A surface Si atom (bonded to 3 O and F, and to O of the adsorbate; 1.3 Å below the adsorbate-free surface's top heavy atom) beside intact adsorbed Hf(MeCp)2Me(OMe) on amorphous SiO2 surface at a coverage of 4.1 F atoms per nm² (coverage 0.69 per nm²) was studied in PBEsol ΔSCF on r2SCAN+rVV10 geometries (remark: its lab check passed, but had no case like this; one small patch, and a learned potential made the glass; the surface is metastable, as it has a lower form; partly dissociated, with a bond stretched by over 18%), where its Si 2p3/2 binding energy (referenced to the vacuum level of the adsorbate-free surface, calibrated to one measured line) equals 109.05 eV and its Si 2p3/2 chemical shift referenced to the substrate's own Si 2p3/2 line equals -0.20 eV.